Calculated properties

optB88-vdW//r2SCAN+rVV10 gives the reaction [C8H18O3P]* + Ru(tmm)(CO)3 → [C8H18O3P]Ru(tmm)(CO)2* + CO (Ru(tmm)(CO)3 = tricarbonyl(trimethylenemethane)ruthenium) at a full inhibitor layer of octylphosphonic acid (bound by OctPO3H2 → PC8H18O3* + ½ H2; 5.0 per nm²), less one molecule per cell, on bare TiN(100) (1.78 nm² cell) (remark: not checked against measurements; from a constrained structure, not a true saddle; its electronic state is in doubt) an activation barrier from the adsorbed state of 3.95 eV.

r2SCAN+rVV10 predicts that the reaction O-H* + HfCp(NMe2)3 → O-Hf(C5H5)(NMe2)2* + HNMe2 (HfCp(NMe2)3 = (cyclopentadienyl)tris(dimethylamido)hafnium) at a full inhibitor layer of trimethoxy(phenyl)silane (bound by SiPh(OMe)3 + H* → SiC8H11O2* + CH4O; 2.5 per nm²), less one molecule per cell, on a-HfO2 with an OH site density of 6.7 sites/nm² (1.19 nm² surface unit cell) (remark: a surface atom is drawn up, over an unknown barrier; an unconfirmed saddle; one patch of a glass that a learned potential made; the reference layer relaxed to a lower form) has a H–N distance of the forming or breaking bond in the activated complex of 1.46 angstrom, a Hf–O distance of the forming or breaking bond in the activated complex of 2.35 angstrom, an O–H distance of the forming or breaking bond in the activated complex of 1.08 angstrom and a Hf–N distance of the forming or breaking bond in the activated complex of 2.20 angstrom.

transition-state theory on r2SCAN+rVV10 predicts that the reaction MoCl5 → MoCl5* (between the inhibitors) at a full inhibitor layer of FC6H4NH2 (bound by FC6H4NH2 → C6H5NF* + ½ H2; 2.7 per nm²) on bare W(110) (1.48 nm² cell, gas at 10 Pa) (remark: not checked against measurements; each molecule is taken to wait as the bound ion; from a constrained structure, not a true saddle; the adsorbed precursor is ionized, so this holds only at about one per cell; the inhibitors move aside, over an unknown barrier; the top may be a constrained point on the way into the layer; with estimated vibrations) has a lg(r_net / s⁻¹) per site, competing pathways excluded, T = 250 °C of -2.5, a lg(r_net / s⁻¹) per site, competing pathways excluded, T = 400 °C of 0.3 and a lg(r_net / s⁻¹) per site, competing pathways excluded, T = 550 °C of 0.2.

optB88-vdW//r2SCAN+rVV10 predicts that the reaction [C4H11O3Si]H* + HfCp(NMe2)3 → [C4H11O3Si]Hf(C5H5)(NMe2)2* + HNMe2 (HfCp(NMe2)3 = (cyclopentadienyl)tris(dimethylamido)hafnium) at a full inhibitor layer of butyltrihydroxysilane (bound by Si(nBu)(OH)3 → SiC4H11O3* + ½ H2; 5.1 per nm²) on bare ruthenium(0001) (1.57 nm² surface unit cell) (remark: not checked against measurements; from a constrained structure, not a true saddle) has a ΔETS (vs. separated reactants) of 3.31 eV and an activation barrier from the adsorbed state of 4.26 eV.

transition-state theory on r2SCAN+rVV10 gives the reaction [C8H17O3P]H* + Ru(EtCp)2 → [C8H17O3P]Ru(EtCp)* + EtCpH (Ru(EtCp)2 = bis(ethylcyclopentadienyl)ruthenium) at a full inhibitor layer of octylphosphonic acid (bound by OctPO3H2 + OH* → PC8H18O3* + H2O; 4.1 per nm²) on a-SiO2 with an OH site density of 4.1 sites/nm² (1.45 nm² supercell, gas pressure 10 Pa) (remark: not checked against measurements; from a constrained structure, not a true saddle; one patch of a glass that a learned potential made; the final products' energy is unknown; the slab has a lower form; with estimated vibrations) a lg(r_net / s⁻¹) per site, competing pathways excluded, T = 150 °C of -64.1, a lg(r_net / s⁻¹) per site, competing pathways excluded, T = 250 °C of -52.5 and a lg(r_net / s⁻¹) per site, competing pathways excluded, T = 350 °C of -44.6.

rev-vdW-DF2//r2SCAN+rVV10 gives the reaction MoO2Cl2 → MoO2Cl* + Cl* at a full inhibitor layer of (dimethylamino)dimethyl(3,3,3-trifluoropropyl)silane (bound by SiMe2(C2H4CF3)(NMe2) → SiC7H15NF3* + ½ H2; 2.0 per nm²) on bare molybdenum(110) (1.54 nm² surface unit cell) (remark: not checked against measurements; other bonds change too; the inhibitors move aside, over an unknown barrier) a reaction energy to the adsorbed products, relative to the separated reactants of -4.55 eV.

transition-state theory on rev-vdW-DF2//r2SCAN+rVV10 gives the reaction HfCl4 → HfCl3* + Cl* at a full inhibitor layer of p-toluidine (bound by toluidine → C7H8N* + ½ H2; 4.0 per nm²) on bare copper(111) (1.48 nm² supercell, gas pressure 10 Pa) (remark: not checked against measurements; from a constrained structure, not a true saddle; the inhibitors move aside, over an unknown barrier; the product can fall back, so it assumes a further step that takes 1 s; the top may be a constrained point on the way into the layer; with estimated vibrations) a lg(r_net / s⁻¹) per site, competing pathways excluded, T = 150 °C of -12.9, a lg(r_net / s⁻¹) per site, competing pathways excluded, T = 250 °C of -12.7 and a lg(r_net / s⁻¹) per site, competing pathways excluded, T = 350 °C of -12.6.